{"compound": "Ir2HfAl", "space_group": "I4/mmm", "method": "DFT-r2SCAN", "room-temperature resistivity [μΩ cm]": 12}
{"compound": "Hf2GaN", "space_group": "P63/mmc", "method": "PBEsol + SOC", "room-temperature resistivity [μΩ cm]": 24}
{"compound": "Fe5Ir", "space_group": "P4/mmm", "method": "DFT-PBEsol", "room-temperature resistivity [μΩ cm]": 20}
{"compound": "Ca3Rh2Ga3", "space_group": "Pnma", "method": "DFT-PBEsol", "room-temperature resistivity [μΩ cm]": 130}
{"compound": "Dy2Al3Si2", "space_group": "C2/m", "method": "DFT-r2SCAN", "room-temperature resistivity [μΩ cm]": 16}
{"compound": "HfTe4", "space_group": "P4/mcc", "method": "PBEsol + SOC", "room-temperature resistivity [μΩ cm]": 65}
{"compound": "LaMg5Ag2", "space_group": "Immm", "method": "DFT-r2SCAN", "room-temperature resistivity [μΩ cm]": 17}
{"compound": "Mg2RhAu", "space_group": "P4/mmm", "method": "PBEsol + SOC", "room-temperature resistivity [μΩ cm]": 8}